Computed values

Compound & Symmetry & Case & Method & Remark & Result \\
\hline
Si(100)-(2×1):H with one H per dimer atom & - & etch step (*Si)2(*SiH)SiH + H2O2(g) → (*Si)2SiH(OH) + *SiH(OH) (H2O2 breaking the Si-Si dimer bond; biaxially strained by +2%), 1.23 nm² surface cell & rev-vdW-DF2//r2SCAN+rVV10 & not checked against measurements & reaction energy (from the separated reactants to the product) -5.02 eV \\
α-alumina & - & copper-on-aluminum substitution, charge state 0, 2 unpaired spins, defect concentration 1e20 cm⁻³ & r2SCAN + T-matrix and Boltzmann transport & this method missed its lab check; leaves out scattering by the defect's spin or reorientation & mean phonon-defect scattering rate (2 THz) 0.20 ns⁻¹; mean phonon-defect scattering rate (3 THz) 1.3 ns⁻¹; mean phonon-defect scattering rate (4 THz) 5.4 ns⁻¹; mean phonon-defect scattering rate (6 THz) 77 ns⁻¹; mean phonon-defect scattering rate (8 THz) 93 ns⁻¹; mean phonon-defect scattering rate (12 THz) 63 ns⁻¹ \\
tetragonal titanium trialuminide & I4/mmm, #139 & lithium-on-aluminum substitution, lowest-energy inequivalent site, rich limits bounded by the elemental phases or spontaneous vacancy formation, competing compounds not considered & optB86b-vdW on r2SCAN geometries & not checked against measurements & solution energy (Ti-rich, Li from bulk Li) 0.58 eV; solution energy (Al-rich, Li from bulk Li) 1.12 eV \\
clean ruthenium (0001) surface & - & ordered monolayer of the thiol C11H22S (R-SH → RS* + ½ H2, R = undec-10-enyl), Γ = 5.29 molecules nm⁻², 1/cell & r2SCAN+rVV10 on rev-vdW-DF2 geometries & not checked against measurements & reaction energy per molecule (from the uncoated surface and the gas, negative if favourable) -3.09 eV; work function of the uncoated surface 5.16 eV \\
the aqueous cleavage of the Si-C bond of SiF3-CH3 (a cluster model of a low-k organosilicate) by HF & - & 3 further explicit waters, etchant at 1 mol/L, associative path & PBE0-D3(BJ)/SMD//B3LYP-D4 & this method missed its lab check & Gibbs energy of the reactant complex relative to the separated reactants (25 °C) 32.3 kJ/mol; Gibbs energy of the first transition state relative to the separated reactants (Si-F forms and 2 H transfers, 25 °C) 47.1 kJ/mol; Gibbs energy of the intermediate relative to the separated reactants (adduct, 25 °C) 30.4 kJ/mol; Gibbs energy of the second transition state relative to the separated reactants (Si-O forms, Si-C breaks and 2 H transfers, 25 °C) 139.0 kJ/mol; Gibbs energy of the product complex relative to the separated reactants (25 °C) -58.8 kJ/mol \\
the gas-phase dissociative ionization e⁻ + HfCl2(OiPr) → HfCl(OiPr)⁺ + Cl + 2 e⁻ & - & - & B2GP-PLYP-D3(BJ)//ωB97X-D3(BJ) & not checked against measurements & thermochemical threshold energy at 0 K 11.76 eV \\
O + Nb system (two neutral atoms in free space) & - & energy: CM frame, scattering: classical, potential: repulsive part, state: lowest found & scalar-relativistic LDA & not checked against measurements & momentum-transfer cross section (at 100 eV) 2.47 Å²; momentum-transfer cross section (at 300 eV) 1.57 Å²; momentum-transfer cross section (at 1000 eV) 0.788 Å²; momentum-transfer cross section (at 3000 eV) 0.354 Å² \\
the reaction CH3CHCO* + O* → CH2CHCO* + OH* on Co(0001) & - & - & r2SCAN+rVV10//rev-vdW-DF2 & the same calculation in rev-vdW-DF2 missed its lab check & activation barrier from the separately adsorbed reactants 1.24 eV \\
the reaction Cu(CF3C(O)CC(CF3)O)* → Cu* + CF3C(O)CC(CF3)O* on Cu(111) & - & - & harmonic transition-state theory on rev-vdW-DF2 & this method missed its lab check on barriers & log10 of the forward rate constant in s⁻¹ (200 °C) 10.4; log10 of the forward rate constant in s⁻¹ (300 °C) 10.7; log10 of the forward rate constant in s⁻¹ (400 °C) 11.0; log10 of the backward rate constant in s⁻¹ (300 °C, per site at unit coverages) 12.3 \\
pristine m-ZrO2(-111) & - & ordered monolayer of the phosphonic acid C2H7O3P (R-PO(OH)2 → RPO3H* + H*, R = ethyl, H* on a surface anion), Γ = 4.51 molecules nm⁻², 2/cell & rev-vdW-DF2 & not checked against measurements; a proton has passed between the heads, so the equation gives their average form & reaction energy per molecule (from the uncoated surface and the gas, negative if favourable) -2.74 eV; reaction energy per area (from the uncoated surface and the gas, negative if favourable) -12.4 eV/nm² \\
amorphous Ga2O3 & - & O atom (bonded to 3 Ga; 3.12 Å from the defect) at interstitial H (charge -1; as H on metal; nearest metals Ga at 1.5 Å, Ga at 3.0 Å, Ga at 3.1 Å, Ga at 3.1 Å and Ga at 3.2 Å) & LAK on r2SCAN geometries & such values missed their lab check; a learned potential made the glass; usually not the lowest form at this charge & quadrupole coupling C_Q of ¹⁷O 5.52 MHz \\
cubic tungsten & Im-3m, #229 & isolated 1.19 nm thick (111) slab, 13-layer slab at 300 K, current in the [1-21] direction & r2SCAN & not checked against measurements & ballistic conductance per width (Fermi level shifted by -0.2 eV) 7.06 G₀/nm; ballistic conductance per width (Fermi level shifted by -0.1 eV) 6.81 G₀/nm; ballistic conductance per width (Fermi level shifted by +0.1 eV) 6.85 G₀/nm; ballistic conductance per width (Fermi level shifted by +0.2 eV) 5.78 G₀/nm \\
gas-phase dissociative electron attachment e⁻ + Cu(OH)(dmap) → Cu(dmap) + OH⁻ & - & dmap: 1-dimethylamino-2-propoxo & ωB97M-V//ωB97X-D3(BJ) & not checked against measurements & thermochemical threshold energy at 0 K 1.58 eV \\
amorphous InGaZnO_x (In/Ga/Zn molar ratio 3/2/1) & - & O atom (bonded to 1 In, 1 Ga and 1 Zn; 2.84 Å from the defect) at an O vacancy holding two H (charge 0; as two H on metals; the missing O was bonded to 2 In and 1 Zn; nearest metals In at 2.0 Å, Zn at 2.3 Å, In at 2.4 Å, Ga at 2.8 Å and Ga at 3.4 Å) & r2SCAN & not checked against measurements; a learned potential made the glass; with the core hole its sign may differ & initial-state O 1s binding-energy shift (relative to its element's mean in the defect-free film) -0.29 eV; initial-state O 1s binding-energy shift (relative to the same atom without the defect) 0.36 eV \\
the gas-phase dissociation RhMeCl⁻ → RhMe⁻ + Cl & - & - & ωB97M-V//ωB97X-D3(BJ) & not checked against measurements & dissociation energy at 0 K 4.69 eV \\
cubic indium antimonide & F-43m, #216 & decohesion between adjacent (110) planes, separated between two adjacent mixed In–Sb layers, originally 2.32 Å apart & r2SCAN & on a k-mesh that may miss the band edges & calculated band gap (at a rigid opening of 0.15 Å) 0.00 eV; calculated band gap (at a rigid opening of 0.3 Å) 0.00 eV; calculated band gap (at a rigid opening of 0.45 Å) 0.00 eV; calculated band gap (at a rigid opening of 0.6 Å) 0.06 eV; calculated band gap (at a rigid opening of 0.69 Å) 0.07 eV; calculated band gap (at a rigid opening of 0.8 Å) 0.07 eV \\
anatase-phase TiO2 with 2 B substituted for Ti and 1 O atom removed in a cell of 16 formula units & - & lowest-energy config. found, stress = 0, SG P-1, ideal anatase axes, a ≤ b & LDA & the same calculation in r2SCAN+rVV10 missed its lab check & soft-mode frequency along a 287 cm-1; soft-mode frequency along b 213 cm-1; soft-mode frequency along c 318 cm-1; soft-mode share of the ionic permittivity along a 0.18; soft-mode share of the ionic permittivity along b 0.23; soft-mode share of the ionic permittivity along c 0.13 \\
the gas-phase dissociative ionization e⁻ + ZrPhCl3 → ZrPhCl2 + Cl⁺ + 2 e⁻ & - & - & ωB97M-V//ωB97X-D3(BJ) & not checked against measurements & thermochemical threshold energy at 0 K 18.05 eV \\
defect complex of an oxygen vacancy and an added hydrogen atom near the a-SiO2/a-InGaZnO4 heterointerface (model 2) & - & at a depth of 3.2 Å in amorphous InGaZnO4 from interface 1 & HISS & one site in one model; a nearby site is lower; a lower state of another sort isn't counted; a lower structure may be missing; the passivant doesn't stay bonded at the defect; includes a wider rearrangement of the stack; an unsure charge correction; not checked against measurements & binding energy (positive if bound) relative to a free H atom (Fermi level at the VBM of amorphous InGaZnO4) 7.53 eV; binding energy (positive if bound) relative to a free H atom (Fermi level at mid-gap of amorphous InGaZnO4) 5.75 eV \\
the reaction CH3CHCH* → CH3CCH* + H* on Ir(111) & - & - & rev-vdW-DF2 & - & C-H distance in the transition state (breaking bond) 1.34 Å; magnitude of the transition state's imaginary frequency (rigid slab) 187 cm-1; net Bader charge on the adsorbate in the transition state -0.18 e; zero-point correction to the forward barrier -0.10 eV \\
Ni + Pb system (two neutral atoms in free space) & - & lowest state found, referenced to the free atoms & scalar-relativistic LDA & not checked against measurements; lacks spin-orbit coupling, which matters here & interaction energy (1 Å apart) 188.1 eV; interaction energy (1.1 Å apart) 118.0 eV; interaction energy (1.2 Å apart) 73.58 eV; interaction energy (1.3 Å apart) 45.67 eV; interaction energy (1.4 Å apart) 27.91 eV; interaction energy (1.5 Å apart) 16.25 eV \\
SiH3F* → SiH3* + F* on Mo(111) & - & - & r2SCAN+rVV10//rev-vdW-DF2 & the same calculation in rev-vdW-DF2 missed its lab check; it probably has a faster way to split; DFT didn't follow the whole path & activation barrier from the adsorbed reactant 0.13 eV; energy of the transition state relative to the gas-phase reactant -1.60 eV \\
bare Ru(0001) versus methylated amorphous SiO2 (a model of SiOCH), with 2.8 Si-CH3 and 1.4 OH per nm² & - & initial uptake of bis(ethylcyclopentadienyl)ruthenium after the inhibitor N,N-dimethylaniline (100 Pa; a full layer wherever it stays), at 10 Pa precursor & transition-state theory on r2SCAN+rVV10 (no better than guessing on published processes) & this method missed its lab check on sticking probabilities; first steps on ideal surfaces, not a film's selectivity; one patch of a glass that a learned potential made; the slab may have a lower form; this approach missed its lab check on selectivity; uptake on Ru(0001) is rough; uptake on SiOCH may be too high & log10 of the uptake rate on Ru(0001) over that on SiOCH (250 °C) 8.4; log10 of the uptake rate on Ru(0001) over that on SiOCH (350 °C) 6.2 \\
gadolinium-doped GaN, hexagonal BN-like polymorph with planarity enforced, 16.7% cation-site doping & - & in-plane lattice fixed to that of wurtzite (0001) at +2% biaxial strain, one Ga40Gd8N48 special quasirandom structure & r2SCAN+rVV10 & - & volume per cation site 24.25 Å³; c/a ratio 1.482; mean in-plane stress (positive if tensile) -7.0 GPa \\
NiCl2(10-14) & - & reaction Ni* + 2 Cl* + 2 NH3(g) → Ni vacancy + NiCl2(NH3)2(g) at a top Ni atom (originally bonded to 5 Cl), 1.44 nm² cell & ωB97M-V//r2SCAN+rVV10 & not checked against measurements; another spin state is close in energy & overall reaction energy per atom removed 1.16 eV \\
gaseous AlMe2(Me-amd) & - & name: (N,N'-dimethylacetamidinato)dimethylaluminium & PBE0-D3(BJ)//ωB97X-D3(BJ) & not checked against measurements; the ion is at best metastable; a dipole-bound anion wouldn't show in this basis & adiabatic electron affinity -0.61 eV \\
β-Si3N4 (0001) surface with NH2 and NH densities of 6.0 and 6.0 nm⁻², respectively & - & reaction Mo(CO)6 → Mo(CO)5* + CO (neutral ligand's displacement), 1.50 nm² surface cell & RPBE//r2SCAN+rVV10 & not checked against measurements & adsorption energy before reaction (negative if bound) 0.25 eV; reaction energy (from the separated reactants to the separated products) 1.25 eV; reaction energy (from the separated reactants to the separated products, at the best site found) 0.96 eV; reaction energy (from the separated reactants to the adsorbed products, before desorption) 1.30 eV; desorption energy of the gaseous product -0.05 eV \\
aqueous reaction with reactants CH3C(O)OOH and GeHF2(GeH3) and products CH3COOH and GeF2(OH)(GeH3) & - & 1 M in pure H2O, no dissociation, no explicit solvent waters & DLPNO-CCSD(T)/CBS//B3LYP-D4 plus ωB97M-V/SMD solvation & checked against only a few measurements & Gibbs energy of reaction at 25 °C -397.7 kJ/mol \\
homogeneous gas-phase silylation step AlH(CH3)2 + Si2H6 → Al(SiH3)(CH3)2 + SiH4 & - & - & ωB97X-D3(BJ) & - & reaction entropy at 298 K and 1 bar -0.7 J/(mol K); zero-point contribution to the reaction enthalpy 0.4 kJ/mol \\
gaseous CH2(SiH3)2 & - & name: 1,3-disilapropane & ωB97M-V//ωB97X-D3(BJ) & - & C 2p share of the orbital emptied by vertical ionization 45 %; Si 3p share of the orbital emptied by vertical ionization 28 %; H 1s share of the orbital emptied by vertical ionization 24 %; root-mean-square radius of the orbital emptied by vertical ionization 2.0 Å \\
reaction Ru(Me-amd)2(CO)2(g) + 3 [Al(N(CH3)2)3]2(g) → RuAl6(s) + 2 CH3CHNCH3(g) + 9 HN(CH3)2(g) + 9 CH3NCH2(g) + CH2NH(g) + HCN(g) + 2 CO(g) & - & Me-amd: N,N'-dimethylacetamidinate & RPBE//rev-vdW-DF2 & this method missed its lab check, putting depositions too far uphill & electronic reaction energy 14.66 eV; reaction free energy with each gas at 1 bar (200 °C) -2.74 eV; reaction free energy with each gas at 1 bar (300 °C) -6.05 eV; reaction free energy with each gas at 1 bar (400 °C) -9.33 eV \\
gas-phase DEA reaction RhOI2 + e⁻ → RhOI + I⁻ & - & - & ωB97M-V//ωB97X-D3(BJ) & not checked against measurements; unsure, as CCSD(T) disagrees & thermochemical threshold energy at 0 K -1.29 eV \\